Simulation summary

We ran DFT-LDA on VGe2 [P6222, No. 180] and found that its density of states within about 0.2 eV of the Fermi energy is 0.638 states/eV per atom. We ran DFT (PBEsol) on B2 RhAl (+2% biaxial strain in (110), no Poisson relaxation) and found that its density of states within about 0.2 eV of the Fermi energy is 0.351 states/eV per atom, its average Fermi velocity is 4.887 10⁵ m/s, its energy relative to the unstrained structure is 14.70 meV/atom and its average in-plane stress (tensile positive) is 8.630 GPa. When ScTi2In3 [Cmmm, No. 65] (with the lattice vectors of ScZr2In3) is calculated with r2SCAN meta-GGA, the density of states within about 0.2 eV of the Fermi energy is 0.954 states/eV per atom. When Ca2Au4Zn3Ga [P-4m2, No. 115] (uniaxial [110] strain of -3%) is calculated with DFT (PBEsol) (remark: doubtful), the density of states within about 0.2 eV of the Fermi energy is 0.406 states/eV per atom.